Calculated properties

Formula & Symmetry & System & Method & Remark & Result \\
\hline
the gas-phase reaction ZrCp2(OtBu)2 → ZrCp2(OH)(OtBu) + Me2C=CH2 & - & - & ωB97M(2)//PBE0-D3(BJ) & not checked against measurements & enthalpy of activation, ΔH‡, at T = 298 K for one step 250.3 kJ/mol \\
zinc blende GeSi & F$\bar{4}$3m & H interstitial defect, an ordered alloy, charge -1, C3v symmetry, atom: the defect's H, with 1 Si as neighbours & r2SCAN & - & ω$_E$ (stiffest axis, all other atoms clamped) 1420 cm⁻¹; single-atom vibrational frequency along the axis of intermediate stiffness with all other atoms frozen 805 cm⁻¹; lowest vibrational wavenumber from the single-atom partial Hessian (all other atoms frozen) 798 cm⁻¹ \\
hydrogenated amorphous silicon carbide (a-SiC:H, 42 at.% H, Si$_{40}$C$_{44}$H$_{60}$ cell) & - & reaction Si-CH3 + NH3 → Si-NH2 + CH4 of one molecule with one Si-CH3 bond, at one 1.86 Å bond picked for a low product, with the attacked Si bonded to 4 C, and the leaving C to 3 H and 1 Si at angles of 107°, 113° and 114° to the bond & r2SCAN+rVV10 & not checked against measurements; the glass is a bond-switching model & energy of the unreacted molecule adjacent to the bond vs. the isolated molecule and guest-free glass 0.39 eV \\
pristine (010) facet of Pnma NiSi (smallest lattice constant b) & - & C atom (bonded to 3 H and C) of intact adsorbed Pt(MeCp)Me3, adsorbed at an areal density of 0.89/nm² & r2SCAN on r2SCAN+rVV10 geometries & the thin slab distorts; the surface is metastable, as it has a lower form; partly dissociated, with a bond stretched by over 18%; at best metastable, as a reacted form is lower & Bader charge on C in the ground state 0.01 e \\